Computed values

We ran DFT (r2SCAN) on the 155Gd Mössbauer spectrum of weberite-type Gd3NbO7 [Cmcm] and found that its site-averaged isomer shift δIS (rel. to SmPd3 source) is 0.56 mm/s.
We ran DFT (r2SCAN) on the 155Gd Mössbauer spectrum of GdAl3 [R-3m] and found that its site-averaged isomer shift δIS (rel. to SmPd3 source) is 0.49 mm/s.
When the 155Gd Mössbauer spectrum of dhcp Gd [P63/mmc] is calculated with DFT (r2SCAN), the site-averaged isomer shift δIS (rel. to SmPd3 source) is 0.08 mm/s.
We ran r²SCAN+rVV10 on the 155Gd Mössbauer spectrum of Gd6RuCl10 [P-1] and found that its site-averaged isomer shift δIS (rel. to SmPd3 source) is 0.54 mm/s.
We ran r²SCAN+rVV10 on the 155Gd Mössbauer spectrum of Gd4OsBr4 [C2/c] and found that its site-averaged isomer shift δIS (rel. to SmPd3 source) is 0.26 mm/s.
We ran r²SCAN+rVV10 on the 155Gd Mössbauer spectrum of Gd3BiO4Br4 [Amm2] and found that its site-averaged isomer shift δIS (rel. to SmPd3 source) is 0.53 mm/s.
We ran DFT (r2SCAN) on the 155Gd Mössbauer spectrum of Gd2TiO5 [P21/c] and found that its site-averaged isomer shift δIS (rel. to SmPd3 source) is 0.54 mm/s.
We ran DFT (r2SCAN) on the 155Gd Mössbauer spectrum of K3GdSi2O7 [P63/mcm] and found that its site-averaged isomer shift δIS (rel. to SmPd3 source) is 0.51 mm/s.
We ran DFT (r2SCAN) on the 155Gd Mössbauer spectrum of Gd3Ir [Pnma] and found that its site-averaged isomer shift δIS (rel. to SmPd3 source) is 0.05 mm/s.
We ran DFT (r2SCAN) on the 155Gd Mössbauer spectrum of BaGd2ZnO5 [Pnma] and found that its site-averaged isomer shift δIS (rel. to SmPd3 source) is 0.50 mm/s.